DFT results

DFT (LDA) run on CSi5 [C2/m] finished: average distance d_avg from C to the 4 nearest atoms = 2.008 Å